Calculated properties

Compound	Case	Method	Remark	Em [eV]	Activation energy for diffusion (formation + migration), stoichiometric crystal at 300 °C [eV]
zirconium vacancy on the aluminum/zirconium-terminated (100) face of L1_2-ordered Zr3Al	terminating atoms displaced, lowest energy found at the periodicity of the truncated bulk	r²SCAN	this method missed its lab check on pure metals' adatoms; uses lower magnetic states in which it wasn't relaxed	2.05	3.52